Simulation summary

Calculations on tetragonal HfIr2Ga (space group #139) (-1.6% biaxial strain parallel to (001)) with TM yield a cell volume per atom of 15 Å^3/atom.